DFT results

Compound  Symmetry  Method  Remark  Result
CuTb₄S₃  Cmmm  r²SCAN  -  bulk modulus 88 GPa
GaAlN2  P3m1  r²SCAN  no self-trapped carrier was found  hole self-trapping energy 0.00 eV
(011̄)-oriented Ca₇MnO₁₆ surface  P1  r²SCAN  -  surface energy 0.69 J/m²
(101)-oriented ZnIr₃Sc₄ surface  I4/mmm  r²SCAN  -  surface energy 1.73 J/m²